DFT results

Within r2SCAN+rVV10, an N atom (in C4H12InN2; bonded to 2 C and In) of the adsorbed product of the step O-H* + In(NMe2)3 → O-In(NMe2)2* + HNMe2 on hydroxylated (0001) surface of wurtzite ZnO with 5.6 bridging OH groups per nm² (adsorbate coverage of 0.92 per nm²) (remark: the slab has an unscreened polarization field; the product may have lower forms) is found to have a bond length N-C of 1.44 Å, a bond length N-In of 2.06 Å and a height above the adsorbate-free surface's top heavy atom of 3.6 Å.
An N atom (bonded to 2 C and Hf; one of 2 alike) of intact adsorbed Hf(NMe2)4 on clean Pd(111) (adsorbate coverage of 0.95 per nm²) was studied in r2SCAN+rVV10, where its bond length N-C equals 1.45 Å, its bond length N-Hf equals 2.04 Å and its height above the adsorbate-free surface's top heavy atom equals 3.6 Å.
An N atom (bonded to 2 C and Ti; one of 2 alike) of intact adsorbed Ti(NMe2)4 on p(2×1)-O/Mo(110) (0.5 ML, threefold hollow) (adsorbate coverage of 0.89 per nm²) was studied in r2SCAN+rVV10 (remark: at best metastable, as a reacted form is lower), where its bond length N-C equals 1.45 Å, its bond length N-Ti equals 1.93 Å and its height above the adsorbate-free surface's top heavy atom equals 2.9 Å.
Within r2SCAN+rVV10, an N atom (in a molecule with no bond to the surface; bonded to 2 C and Zr; accepting an H bond from N; one of 4 alike) of intact adsorbed Zr(NMe2)4 on β-Si₃N₄ (0001) with surface densities of 6.0 nm⁻² for NH₂ and 6.0 nm⁻² for NH (adsorbate coverage of 0.67 per nm²) is found to have a bond length N-C of 1.45 Å, a bond length N-Zr of 2.06 Å, a hydrogen-bond length from H to its acceptor (accepted from N) of 2.33 Å and a height above the adsorbate-free surface's top heavy atom of 3.0 Å.
An N atom (in C4H12N2Zr; bonded to 2 C and Zr; one of 2 alike) of the adsorbed product of the step O-H* + O-Zr(NMe2)3* → (O)2Zr(NMe2)2* + HNMe2 (earlier: Zr(NMe2)4 binds at O-H and loses NMe2 as HNMe2) on hydroxylated hexagonal La2O3(0001), with 10.0 OH per nm² (coverage 0.83 per nm²) was studied in r2SCAN+rVV10 (remark: one of several forms of this termination; the surface is metastable, as it has a lower form; the product may have lower forms), where its bond length N-C equals 1.44 Å, its bond length N-Zr equals 2.12 Å and its height above the adsorbate-free surface's top heavy atom equals 2.8 Å.
An N atom (bonded to 3 C, and to Hf of the surface) of intact adsorbed NMe3 on pristine (1̄11) facet of m-HfO₂ (adsorbate coverage of 0.76 per nm²) was studied in r2SCAN+rVV10, where its bond length N-C equals 1.48 Å, its bond length N-Hf (to the surface) equals 2.49 Å and its height above the adsorbate-free surface's top heavy atom equals 1.2 Å.
Within r2SCAN+rVV10, an N atom (bonded to 2 C and Si, and to Ti of the surface; one of 2 alike) of intact adsorbed SiMe2(NMe2)2 on bare TiO₂ anatase (101) surface (adsorbate coverage of 0.86 per nm²) is found to have a bond length N-C of 1.49 Å, a bond length N-Si of 1.82 Å, a bond length N-Ti (to the surface) of 2.42 Å and a height above the adsorbate-free surface's top heavy atom of 1.7 Å.